Computed values

Sn₂(BF₄)F₃ [Pnma] was studied in r2SCAN+rVV10, where its energy of formation equals -2.73 eV per atom.
Within r2SCAN+rVV10, ScSbS₃ [P2₁/m] is found to have an energy of formation of -1.21 eV per atom.
Within r2SCAN+rVV10, tetragonal BaTiO₃ [P4mm] is found to have an energy of formation of -3.49 eV per atom. Experimentally, it has a formation enthalpy of -1659.8 kJ/mol, or -3.4405 eV/atom (298 K).
Within r²SCAN, Cu₃PtO₆ [Cmmm] is found to have an energy of formation of -0.51 eV per atom.
Pr2Al2Ge [Immm] was studied in r²SCAN, where its energy of formation equals -0.48 eV per atom.
Within r2SCAN+rVV10, Sr₃BiBr₃ [Pm3̄m] is found to have an energy of formation of -1.95 eV per atom.
Within r²SCAN, Y₄Sn₂C [I4/mmm] is found to have an energy of formation of -0.83 eV per atom.
RbInTe [Cmcm] was studied in r2SCAN+rVV10, where its energy of formation equals -0.82 eV per atom.
V₅C₂ [C2/c] was studied in r²SCAN, where its energy of formation equals -0.45 eV per atom.
CaMgGa₃ [I4̄m2] (spin-paired calculation) was studied in r2SCAN+rVV10, where its energy of formation equals -0.44 eV per atom.
Within r²SCAN, Ag4Cd3Zn [P4/mmm] is found to have an energy of formation of -0.06 eV per atom.
Within rev-vdW-DF2, SbS₂ [C2/m] is found to have an energy of formation of -0.26 eV per atom.